First-principles data

ordered In$_{0.5}$Ga$_{0.5}$Te in #160, temperature: 300 by r²SCAN+rVV10 => lattice thermal conductivity along the most conductive direction at room temperature (BTE, r2SCAN) 8.42 W m-1 K-1, Tr(κ$_{L}$)/3 of the isotopically pure material at room temperature (BTE, r2SCAN functional) 6.13 W m-1 K-1, relative weight of four-phonon processes in the scattering of heat-conducting phonons at room temperature (r2SCAN Boltzmann transport) 12.6 %, phonon mean free path at which the normalized cumulative κ$_{L}$ reaches 0.5 (BTE with r2SCAN, T = 300 K) 76.8 nm, lattice contribution to the thermal conductivity along a at room temperature (Boltzmann transport, r2SCAN functional) 8.42 W m-1 K-1, lattice contribution to the thermal conductivity along b at room temperature (Boltzmann transport, r2SCAN meta-GGA) 8.42 W m-1 K-1
La$_{2}$BeO$_{4}$ in #14, temperature: 300 by DFT-r2SCAN => lattice thermal conductivity along the most conductive direction at room temperature (BTE, r2SCAN) 2.62 W m-1 K-1, Tr(κ$_{L}$)/3 of the isotopically pure material at room temperature (BTE, r2SCAN functional) 2.18 W m-1 K-1, relative weight of four-phonon processes in the scattering of heat-conducting phonons at room temperature (r2SCAN Boltzmann transport) 8.0 %, phonon mean free path at which the normalized cumulative κ$_{L}$ reaches 0.5 (BTE with r2SCAN, T = 300 K) 14.0 nm, lattice contribution to the thermal conductivity along a at room temperature (Boltzmann transport, r2SCAN functional) 1.99 W m-1 K-1, lattice contribution to the thermal conductivity along b at room temperature (Boltzmann transport, r2SCAN meta-GGA) 2.62 W m-1 K-1
calcium scandate in #227, temperature: 300 by DFT-r2SCAN => lattice thermal conductivity along the most conductive direction at room temperature (BTE, r2SCAN) 13.59 W m-1 K-1, Tr(κ$_{L}$)/3 of the isotopically pure material at room temperature (BTE, r2SCAN functional) 13.65 W m-1 K-1, relative weight of four-phonon processes in the scattering of heat-conducting phonons at room temperature (r2SCAN Boltzmann transport) 3.1 %, phonon mean free path at which the normalized cumulative κ$_{L}$ reaches 0.5 (BTE with r2SCAN, T = 300 K) 62.2 nm, lattice contribution to the thermal conductivity along a at room temperature (Boltzmann transport, r2SCAN functional) 13.59 W m-1 K-1, lattice contribution to the thermal conductivity along b at room temperature (Boltzmann transport, r2SCAN meta-GGA) 13.59 W m-1 K-1
ordered K$_{0.5}$Na$_{0.5}$GaSb$_{4}$ in #31, temperature: 300 by r²SCAN+rVV10 => lattice thermal conductivity along the most conductive direction at room temperature (BTE, r2SCAN) 1.61 W m-1 K-1, Tr(κ$_{L}$)/3 of the isotopically pure material at room temperature (BTE, r2SCAN functional) 0.80 W m-1 K-1, relative weight of four-phonon processes in the scattering of heat-conducting phonons at room temperature (r2SCAN Boltzmann transport) 18.4 %, phonon mean free path at which the normalized cumulative κ$_{L}$ reaches 0.5 (BTE with r2SCAN, T = 300 K) 9.7 nm, lattice contribution to the thermal conductivity along a at room temperature (Boltzmann transport, r2SCAN functional) 1.61 W m-1 K-1, lattice contribution to the thermal conductivity along b at room temperature (Boltzmann transport, r2SCAN meta-GGA) 0.37 W m-1 K-1